Computed values

Crystal	Space group	System	Method	Remark	Result	experiment
Ta-Mn-Au compound TaMn4Au	F-43m	-	HSE	-	density of states N(E) averaged over approximately EF ± 0.2 eV 0.361 states/eV per atom; spin polarisation of the electronic states near the Fermi level 34.72 %; maximum site-projected spin moment 4.053 Bohr magnetons	-
BaGeBr6	Fm-3m	-	MS2	-	average electron effective mass 0.48 m0	-
Rb3TaSeTe3	Cm	Cm order with 47% unlike pairs	r²SCAN	doubtful: the cells may differ in a second way, such as a distortion that only some of them made, so their differences needn't come from the stated change	energy relative to the R3m ordering 3.159 meV atom⁻¹	-
hafnium titanium iron germanide (Hf2TiFe4Ge4)	Immm	-	MACE-MPA-0 (machine-learned potential)	without LO-TO splitting	top zone-centre optical mode 287 cm^-1	-
tantalum selenide (Ta2Se5)	Pmmn	-	rev-vdW-DF2	-	theoretical Eg^dir 0.817 eV	-
tin disulfide (SnS2)	-	2D sheet, +1.2% biaxial strain in its plane	PET-OMAD-S (machine-learned potential)	-	strain energy 2.899 meV atom⁻¹; average in-plane stress (tensile positive) 0.990 N/m	-
BaCdGeS4	P21/m	-	r²SCAN	-	median optical transition energy E_med 6.325 eV	-
Y-Zr-Ir compound Y2ZrIr3	P4/mmm	-	DFT-LDA	-	density of states N(E) averaged over approximately EF ± 0.2 eV 0.514 states/eV per atom	-
KGaGeO4	C2	-	CAM-B3LYP	doubtful: it includes the strain energy of another functional's geometry	energy relative to the I-4 ordering with 100% unlike pairs 26.36 meV atom⁻¹	-
B5NPAs3	Imm2	-	GGA-PBEsol	doubtful: the gap is so narrow that the bands may be inverted	hole effective mass (harmonic mean over directions) 0.277 m0	-
HoPo	I4/mmm	+3% biaxial strain in the (001) plane, other dimensions held	MS-PBEl	-	theoretical bandgap energy 0.00 eV	-
tetragonal CsAuBr3 perovskite	I4/mmm	-2.4% biaxial strain in the (001) plane	HSE06@PBE	-	theoretical Eg^dir 0.806 eV	unstrained CsAuBr3 (distorted perovskite, I4/mmm): optical gap = 1.6 eV (optical reflectivity)